Computed values

DFT (r2SCAN) gives H1 La2 Pd6(111) (No. 225) a work function φ of 3.86 eV.
r2SCAN+rVV10 gives a (211) slab of Sb (elemental antimony) (No. 229) a work function φ of 4.13 eV. Experimentally, Sb (R-3m) has a work function of 4.56 eV (approximate, photoelectric threshold).